Computed values

crystal, symmetry, method, electronic density of states at the Fermi level N(EF) [per eV per atom]
In₈GaSn₂, "Immm, #71", r2SCAN meta-GGA, 0.41
La2CoIr3Si4, P-4m2, r2SCAN meta-GGA, 0.37
PdPt₂Al₂, "P4/mbm, #127", r2SCAN meta-GGA, 0.26
La3Bi7, Cmmm, r2SCAN+rVV10, 0.54